DFT results

When Nd2FeCoO6 (No. 123) is calculated with PBEsol, the net magnetization is 1.04 μB/atom.
We ran r2SCAN+SOC on MgMnSe2 (No. 123) (remark: not the ground state) and found that its net magnetization is 1.25 μB/atom.